DFT results

| formula | case | method | remark | result |
|---|---|---|---|---|
| wurtzite CoO(0001) with 5.7 bridging OH per nm² (a model of native cobalt oxide) | reaction [C4H9O3P]H* + Hf(NMe2)4 → [C4H9O3P]Hf(NMe2)3* + HNMe2 (Hf(NMe2)4 = tetrakis(dimethylamido)hafnium) at a full inhibitor layer of butylphosphonic acid (bound by BuPO3H2 → PC4H10O3* + H*; 2.8 per nm²), 1.40 nm² cell | optB88-vdW//r2SCAN+rVV10 | not checked against measurements; a chelated product may be lower; a surface atom is drawn up, over an unknown barrier; this method nearly closes the oxide's gap | reaction energy with the products still adsorbed, referenced to the separated reactants -2.75 eV; overall energy change of reaction from isolated reactants to isolated products -1.90 eV |
| aminated m-HfO2(001) (3.8 μ-NH2 and 3.8 μ-OH per nm²) | reaction [C4H9S]* + HfCl4 → Cl* + [C4H9S]HfCl3 at a full inhibitor layer of butanethiol (bound by BuSH + NH2* → C4H9S* + NH3; 3.8 per nm²), less one molecule per cell,, 1.06 nm² cell | optB88-vdW//r2SCAN+rVV10 | not checked against measurements; in the adsorbed product the ligand only bridges to the surface; the slab has a lower form | reaction energy with the products still adsorbed, referenced to the separated reactants -1.19 eV |
| bare TiN(100) | reaction [C8H17S]* + MoCl5 → Cl* + [C8H17S]MoCl4 at a full inhibitor layer of 1-octanethiol (bound by OctSH → C8H17S* + ½ H2; 5.6 per nm²), less one molecule per cell,, 1.78 nm² cell | rev-vdW-DF2//r2SCAN+rVV10 | not checked against measurements; the reference layer relaxed to a lower form | overall energy change of reaction from isolated reactants to isolated products 0.00 eV |
| amorphous Al2O3 surface with an OH density of 7.2 nm⁻² | reaction [C8H17O3P]H* + MoO2Cl2 → [C8H17O3P]MoO2Cl* + HCl at a full inhibitor layer of octylphosphonic acid (bound by OctPO3H2 → OctPO3H2*; 4.5 per nm²), 1.11 nm² cell | rev-vdW-DF2//r2SCAN+rVV10 | not checked against measurements; a chelated product may be lower; one patch of a glass that a learned potential made; the reference layer relaxed to a lower form; the slab has a lower form | overall energy change of reaction from isolated reactants to isolated products 1.38 eV |